DFT results

Task: estimate the LAK + Landauer transport result for substitutional Mo on Cu sites at the θ-CuAl$_{2}$ (101)[010] symmetric tilt boundary (solute coverage of 1.08 nm⁻²) (remark: the same calculation in r2SCAN missed its lab check on pure metals' clean boundaries; a lower structure of the clean boundary exists; may not be converged).
Answer: additional specific resistance due to the solute 0.297 fΩ m², AR 0.974 fΩ m², average reflection probability R 48.3 % and Landauer conductance per unit cross-sectional area 0.4955 ×10¹⁵ S/m²

Task: estimate the r²SCAN + Landauer transport result for Cl substituting for Al at the Σ5 (310)[001] symmetric tilt grain boundary in CsCl-type RuAl (1.18 solute atoms per nm²) (remark: this method missed its lab check on pure metals' clean boundaries; may not be converged).
Answer: additional specific resistance due to the solute 0.050 fΩ m², AR 2.43 fΩ m², average reflection probability R 76.1 % and Landauer conductance per unit cross-sectional area 0.3129 ×10¹⁵ S/m²

Q: What does LAK + Landauer transport give for interstitial carbon at the 48.9° (1 $\bar{4}$ 0)/($\bar{1}$0 $\bar{2}$ 7) asymmetric Σ51 grain boundary in bcc Mo (position 77 in the MLIP stability order of 123 sites (most stable = 1), coverage of 0.81 solute atoms per nm²) (remark: the same calculation in r2SCAN missed its lab check on pure metals' clean boundaries)?
A: The additional specific resistance due to the solute is 0.057 fΩ m², the AR is 1.12 fΩ m², the average electron reflection coefficient, incident from the (1 $\bar{4}$ 0) grain is 57.7 %, the average electron reflection coefficient, incident from the ($\bar{1}$0 $\bar{2}$ 7) grain is 55.7 % and the Landauer conductance per unit cross-sectional area is 0.5052 ×10¹⁵ S/m².

Task: estimate the PBEsol + Landauer transport result for high-Σ asymmetric grain boundary in fcc Cu (Σ75, 52.2°, planes (3 $\bar{4}$ 0)/(2 $\bar{1}$1 10)) with interstitial S (position 57 in the MLIP stability order of 62 sites (most stable = 1), coverage of 1.04 solute atoms per nm²) (remark: the same calculation in r2SCAN missed its lab check on pure metals' clean boundaries; it moved off that site as it relaxed; may depend on the cell's size; may not be converged).
Answer: additional specific resistance due to the solute 0.096 fΩ m², AR 0.291 fΩ m², average reflection probability R 25.4 % and Landauer conductance per unit cross-sectional area 0.8720 ×10¹⁵ S/m²

Q: What does LAK + Landauer transport give for the Ag_Si substitutional defect at the (110) twin boundary of MnP-type NiSi (solute coverage of 1.47 nm⁻²) (remark: the same calculation in r2SCAN missed its lab check on pure metals' clean boundaries; may not be converged)?
A: The additional specific resistance due to the solute is 0.19 fΩ m², the AR is 1.38 fΩ m², the average reflection probability R is 45.2 % and the Landauer conductance per unit cross-sectional area is 0.3284 ×10¹⁵ S/m².

Task: estimate the r²SCAN + Landauer transport result for Ti-for-Si substitution at the (113) twin boundary of C54-TiSi$_{2}$ (solute density 2.79 per nm², axis labels chosen so that a < b < c) (remark: this method missed its lab check on pure metals' clean boundaries; may not be converged).
Answer: additional specific resistance due to the solute 0.19 fΩ m², AR 1.86 fΩ m², average reflection probability R 52.8 % and Landauer conductance per unit cross-sectional area 0.2834 ×10¹⁵ S/m²

Q: What does r²SCAN + Landauer transport give for Cu at the (10$\bar{1}$1)[1$\bar{2}$10] symmetric tilt grain boundary in hcp Ru (sitting substitutionally on Ru positions, solute excess counted as 2.53 solute atoms per nm²) (remark: this method missed its lab check on pure metals' clean boundaries; may not be converged)?
A: The additional specific resistance due to the solute is 0.193 fΩ m², the AR is 0.478 fΩ m², the average reflection probability R is 43.7 % and the Landauer conductance per unit cross-sectional area is 0.9146 ×10¹⁵ S/m².

Task: estimate the PBEsol + Landauer transport result for titanium on the Al sublattice at the Σ3 (111)[1$\bar{1}$0] symmetric tilt grain boundary in NiAl with the CsCl structure (solute coverage of 7.04 nm⁻²) (remark: the same calculation in r2SCAN missed its lab check on pure metals' clean boundaries; may not be converged).
Answer: additional specific resistance due to the solute 0.625 fΩ m², AR 1.30 fΩ m², average reflection probability R 58.6 % and Landauer conductance per unit cross-sectional area 0.4490 ×10¹⁵ S/m²

Task: estimate the LAK + Landauer transport result for F at the Σ3 (111)[1-10] symmetric tilt grain boundary (coherent twin) in fcc Rh (substituting for Rh, 1.33 solute atoms per nm²) (remark: the same calculation in r2SCAN missed its lab check on pure metals' clean boundaries; may not be converged).
Answer: additional specific resistance due to the solute 0.0983 fΩ m², AR 0.166 fΩ m², average reflection probability R 27.0 % and Landauer conductance per unit cross-sectional area 1.633 ×10¹⁵ S/m²

Task: estimate the LAK + Landauer transport result for the B interstitial at the Σ5 (210)[001] symmetric tilt GB of L12 Al$_{3}$Sc (solute coverage of 0.89 nm⁻²) (remark: the same calculation in r2SCAN missed its lab check on pure metals' clean boundaries; may not be converged).
Answer: additional specific resistance due to the solute 0.22 fΩ m², AR 1.78 fΩ m², average reflection probability R 50.5 % and Landauer conductance per unit cross-sectional area 0.2841 ×10¹⁵ S/m²

Task: estimate the r²SCAN + Landauer transport result for Mg at the Σ5 (210)[001] symmetric tilt grain boundary in fcc Ir (sitting substitutionally on Ir positions, solute excess counted as 1.21 solute atoms per nm²) (remark: this method missed its lab check on pure metals' clean boundaries; may not be converged).
Answer: additional specific resistance due to the solute 0.078 fΩ m², AR 0.533 fΩ m², average reflection probability R 52.3 % and Landauer conductance per unit cross-sectional area 0.9797 ×10¹⁵ S/m²

Q: What does LAK + Landauer transport give for Si at the Σ3(112)[1$\bar{1}$0] symmetric tilt GB in fcc Al (sitting substitutionally on Al positions, solute excess counted as 2.56 solute atoms per nm²) (remark: the same calculation in r2SCAN missed its lab check on pure metals' clean boundaries; the solute changed the boundary's structure; may not be converged)?
A: The additional specific resistance due to the solute is -0.014 fΩ m², the AR is 0.336 fΩ m², the average reflection probability R is 31.8 % and the Landauer conductance per unit cross-sectional area is 0.9456 ×10¹⁵ S/m².